Calculated properties

r2SCAN meta-GGA run on Ti4SiN2 (P63/mmc), neutral N vacancy finished: change in total supercell magnetisation on introducing a vacancy = -2.06 μB
r2SCAN+U run on Ag2Zn2Mo3O12 (P1), neutral Zn vacancy (remark: unsure) finished: change in total supercell magnetisation on introducing a vacancy = 0.00 μB
r2SCAN+rVV10 run on Ge3TeSe2 (P3m1), neutral Te vacancy finished: change in total supercell magnetisation on introducing a vacancy = 0.00 μB
HSE06+D3 run on InAsSe3 (R3m), neutral Se vacancy finished: change in total supercell magnetisation on introducing a vacancy = 0.00 μB
r2SCAN+U run on MnTiO3 (R3c), neutral O vacancy finished: change in total supercell magnetisation on introducing a vacancy = 0.00 μB
r2SCAN meta-GGA run on Ba2YTaO6 (I4/m), neutral O vacancy finished: change in total supercell magnetisation on introducing a vacancy = 0.00 μB
r2SCAN meta-GGA run on Y3Pt2Zn3 (Cmcm), neutral Zn vacancy finished: change in total supercell magnetisation on introducing a vacancy = 0.00 μB
r2SCAN+rVV10 run on InSbSi2Te6 (R3), neutral Sb vacancy finished: change in total supercell magnetisation on introducing a vacancy = 0.00 μB
DFT (PBEsol) run on cubic Y3GaN (Pm-3m), neutral point defect v_N finished: change in total supercell magnetisation on introducing a vacancy = 0.00 μB
r2SCAN meta-GGA run on PdSn3 (Cmce), neutral Sn vacancy finished: change in total supercell magnetisation on introducing a vacancy = 0.00 μB
r2SCAN meta-GGA run on AlN, neutral point defect v_N finished: change in total supercell magnetisation on introducing a vacancy = 1 μB
r2SCAN meta-GGA run on cubic SrSnO3, neutral point defect v_O finished: change in total supercell magnetisation on introducing a vacancy = 0.00 μB
r2SCAN meta-GGA run on orthorhombic CuNiPdO4 (Imma), neutral point defect v_O finished: change in total supercell magnetisation on introducing a vacancy = 0.00 μB
r2SCAN meta-GGA run on BaPt5 (P6/mmm), neutral Ba vacancy finished: change in total supercell magnetisation on introducing a vacancy = 0.00 μB
r2SCAN+rVV10 run on CuAu-ordered In0.5Al0.5As, neutral point defect v_In finished: change in total supercell magnetisation on introducing a vacancy = 2.59 μB
r2SCAN meta-GGA run on tetragonal CuCd2InS4 (I-42m), neutral point defect v_In (remark: unsure) finished: change in total supercell magnetisation on introducing a vacancy = 0.00 μB